With LAK on r²SCAN geometries, we obtain for an In atom (neighbours O at 2.07, 2.09, 2.20, 2.22 and 2.32 Å; nearest metal Zn at 2.82 Å; 5.71 Å from the defect) at an O vacancy holding one H (charge 0; as H on metal; the missing O was bonded to 1 In, 1 Ga and 1 Zn; nearest metals Zn at 2.1 Å, Ga at 2.2 Å, In at 2.3 Å, Zn at 2.8 Å and In at 3.0 Å) in amorphous InGaZnO4 of low density (5.24 g/cm³) (remark: a learned potential made the glass; this form is never the stable one in HSE06) a net s spin on the atom (in its PAW sphere) of 0.002 electrons, a net p spin on the atom (in its PAW sphere) of 0.000 electrons and a net d spin on the atom (in its PAW sphere) of 0.000 electrons. Calculations on an O atom (bonded to 3 In and 1 Ga at 1.89 to 2.47 Å) in amorphous oxide with a metal composition of In:Ga:Zn = 1:2:1 (non-defective cell, melt-quench realization 4) with LAK on r²SCAN geometries (remark: such values missed their lab check; a learned potential made the glass; the sign means little, as η is near 1) yield a quadrupole coupling C_Q of ¹⁷O of -2.77 MHz. With r2SCAN, we obtain for C (Fd3̄m) (compressive loading in the [110] direction, uniaxial stress state) a distance between the C-C neighbours that the load stretches most (at 0% compressive strain) of 1.541 Å, a distance between the C-C neighbours that the load stretches most (at 0.8% compressive strain) of 1.541 Å, a distance between the C-C neighbours that the load stretches most (at 2% compressive strain) of 1.541 Å, a distance between the C-C neighbours that the load stretches most (at 4% compressive strain) of 1.541 Å, a distance between the C-C neighbours that the load stretches most (at 6% compressive strain) of 1.541 Å and a distance between the C-C neighbours that the load stretches most (at 8% compressive strain) of 1.540 Å. With r²SCAN+rVV10, we obtain for the reaction RuCpEt(CO)2 → Ru(C5H5)(CO)2* + Et* (RuCpEt(CO)2 = dicarbonyl(cyclopentadienyl)(ethyl)ruthenium) on clean Mo(110) (simulation cell cross-section 1.12 nm²) (remark: not checked against measurements) a reaction energy (from the separated reactants to the adsorbed products, with the surface annealed) of -5.54 eV. With r2SCAN, we obtain for wurtzite GaN with Sc on 33.3% of the cation sites ((0001) film at -1% biaxial strain, one quasi-random Ga32Sc16N48 cell, single domain) (remark: not checked against measurements) an elastic constant C11 of 294 GPa, an elastic constant C12 of 146 GPa, an elastic constant C13 of 125 GPa, an elastic constant C33 of 260 GPa and an elastic constant C44 of 73 GPa. Calculations on the (111) surface of RhSi (Pnma) (outer planes as cut: Rh/Si/Rh/Si at depths of 0.0/0.8/1.0/1.1 Å, axes: 5.6 × 3.1 × 6.4 Å) with optB88-vdW//rev-vdW-DF2 (remark: not checked against measurements) yield a work function of 4.79 eV. Calculations on O-deficient, Ca-doped monoclinic Hf₀.₅Zr₀.₅O₂ (P21/c), 3.12% of cation sites holding Ca and 1.56% of O sites empty for charge neutrality (lattice-matched to the polar phase's (001) plane under 0% biaxial strain, own minimum-energy orientation, cation disorder from a single Zr₁₆Hf₁₅CaO₆₃ SQS) with r²SCAN+rVV10 (remark: not checked against measurements) yield a shortest edge of the pseudocubic cell of 5.045 Å, a middle edge of the pseudocubic cell of 5.253 Å and a longest edge of the pseudocubic cell of 5.280 Å. With r²SCAN+rVV10//rev-vdW-DF2, we obtain for Rh(acac)2 adsorbed on Rh(111) precovered with 15.9 Si per nm² (1.57 nm² cell, acac: acetylacetonate) (remark: the same calculation in rev-vdW-DF2 missed its lab check on clean surfaces; the slab's lower magnetic state isn't used) a formation energy (against Rh(s), CH4(g), H2O(g) and H2(g)) of 8.43 eV.